Within LAK, ε1-Cu3Ge in Pmmn (r2SCAN structure, axes a < c < b) is found to have a product ρλ of resistivity and mean free path (constant mean free path, along a) of 8.65 ×10⁻¹⁶ Ω m², a product ρλ of resistivity and mean free path (constant mean free path, along b) of 9.29 ×10⁻¹⁶ Ω m², a product ρλ of resistivity and mean free path (constant mean free path, along c) of 10.8 ×10⁻¹⁶ Ω m² and a product ρλ of resistivity and mean free path (constant mean free path, from the conductivity's mean over directions) of 9.51 ×10⁻¹⁶ Ω m².